Calculated properties

Compound & Symmetry & Case & Theory & Surface energy [J/m2] \\
\hline
(211)-oriented chalcopyrite SnBeAs2 surface & - & - & r2SCAN+rVV10 & 1.0 \\
SrAlSiN3 & Cc & (010) surface & r²SCAN & 1.5 \\
SrMg6Al2 & R-3m & (01-12) surface & r2SCAN+rVV10 & 0.7 \\
(11-1)-oriented Nb2ZnPb3O9 surface & Cm & - & r²SCAN & 0.7 \\